According to DFT (r2SCAN), an O atom (bonded to 3 In and 1 Ga; 2.70 Å from the defect) at an O vacancy (charge +2; the missing O was bonded to 3 In; nearest metals In at 2.2 Å, In at 2.3 Å, In at 2.6 Å, Ga at 3.3 Å and Zn at 3.7 Å) in low-density amorphous InGaZnO4 (4.75 g/cm³) (remark: such values missed their lab check; a learned potential made the glass; includes a lasting rearrangement of the glass) has a quadrupole coupling C_Q of ¹⁷O of -1.88 MHz and a field-gradient asymmetry η of 0.49.